Task: estimate the r²SCAN+rVV10 result for the (001) facet of tetragonal In2BiAs (space group I-42d, tetragonal) (terminated by half a plane of In, with BiAs beneath).
Answer: surface energy 0.63 J/m^2

Task: estimate the r²SCAN result for orthorhombic Sc9Te2 (space group Cmc21, orthorhombic).
Answer: volume 24.0 Å3/atom

Task: estimate the r²SCAN result for the (110) facet of cubic TiFeRhGa (space group F-43m, cubic) (TiFeRhGa-terminated, with TiFeRhGa beneath).
Answer: isotropic part of the surface stress tensor (positive for tension) 0.9 N/m

Task: estimate the r²SCAN result for the V_Cr⁰ defect in hexagonal chromium nitride (space group P-6m2, hexagonal) (Cr-rich regime).
Answer: defect formation energy (no ionic relaxation) 2.35 eV and change in total magnetic moment 3.4 μ_B

Q: What does r²SCAN with HSE06 band edges give for the Ti_La defect in hexagonal LaHPo (space group P-6m2, hexagonal)?
A: The (+/0) charge transition level above the VBM is 1.42 eV, the (+/0) charge transition level below the CBM is 0.82 eV, the (0/-) charge transition level above the VBM is 1.75 eV and the (0/-) charge transition level below the CBM is 0.48 eV.

Q: What does r²SCAN give for the (10-1) surface of Ca2MgRuO6 (space group P21/c) (ending in O over O)?
A: The on-site magnetic moment μ of the outermost Ru atoms is 0.61 μ_B.

Q: What does r²SCAN give for the (10-10) surface of ZnTi3N2 (space group P63/mmc) (ending in 0.5 Zn (out of ZnTi) over Ti (out of TiN), N (out of TiN), Zn0.5Ti (out of ZnTi) and TiN)?
A: The isotropic part of the surface stress tensor (positive for tension) is 1.3 N/m.

Task: estimate the PBE0 result for C_O-Sr_Hf in monoclinic hafnium oxide (remark: the host may rearrange around C_O–Sr_Hf(+1)).
Answer: (2+/+) charge transition level above the VBM 3.62 eV and (+/-) charge transition level above the VBM 3.70 eV